Simulation summary

Task: estimate the r2SCAN result for LaNiSb2 [P4/nmm] ((110)-plane biaxial strain: +1%).
Answer: N(E) within ~0.2 eV of EF 0.626 states/eV per atom, elastic strain energy 1.771 meV/atom and half-trace of the in-plane stress tensor (compression negative) 1.137 GPa